Simulation summary

According to PBE+D3, a 2D sheet of GeP [No. 12] (1 layer thick) has a directionally averaged hole effective mass (harmonic mean) of 0.561 m_0. According to DFT (PBEsol), GeSSe [No. 24] (remark: doubtful) has a directionally averaged hole effective mass (harmonic mean) of 0.469 m_0. According to DFT (PBE), Al3BGaInP6 [No. 8] has a directionally averaged hole effective mass (harmonic mean) of 0.333 m_0. According to LAK, AsAu3S3 [No. 161] has a directionally averaged hole effective mass (harmonic mean) of 0.858 m_0. According to r²SCAN+D3(BJ), Ga4Se3Te [No. 8] has a directionally averaged hole effective mass (harmonic mean) of 0.299 m_0. At the DFT (PBE) level, Mg3ZnCd2S3Se3 [P31m] shows a directionally averaged hole effective mass (harmonic mean) of 0.361 m_0. According to WC, CsF6TiTl [No. 156] (remark: doubtful) has a directionally averaged hole effective mass (harmonic mean) of 2.584 m_0. According to revPBE+D3(BJ), β-GaS [No. 194] has a directionally averaged hole effective mass (harmonic mean) of 0.490 m_0. At the DFT-LDA level, a 2D sheet of 4H-I2Pb (1 layer thick) shows a directionally averaged hole effective mass (harmonic mean) of 1.191 m_0. At the DFT (PBEsol) level, HfNi3Sn3Zr2 [No. 44] shows a directionally averaged hole effective mass (harmonic mean) of 0.612 m_0. At the DFT (PBE) level, GeS2O6 [P21/c] (remark: doubtful) shows a directionally averaged hole effective mass (harmonic mean) of 3.733 m_0. According to DFT-LDA, O7SSi2Sn2 [No. 8] has a directionally averaged hole effective mass (harmonic mean) of 0.857 m_0. At the PBE+D3(BJ) level, Li8SSe3 [No. 221] shows a directionally averaged hole effective mass (harmonic mean) of 0.601 m_0. According to vdW-DF, cubic CdF2 has a directionally averaged hole effective mass (harmonic mean) of 2.801 m_0. According to PBEsol+U, MoW2O9 [Cmmm] (remark: doubtful) has a directionally averaged hole effective mass (harmonic mean) of 1.849 m_0. At the PBEsol+D3(BJ) level, La8O4SSe7 [No. 1] shows a directionally averaged hole effective mass (harmonic mean) of 0.740 m_0.